## trigonal HfZr2S3Se3 (P3m1), -1.5% uniaxial strain along [11-20]
r2SCAN+rVV10 results
theoretical direct gap Eg,dir: 1.392 eV

## tetragonal Al3AsSb2 (I-4m2)
SCAN results
theoretical direct gap Eg,dir: 1.212 eV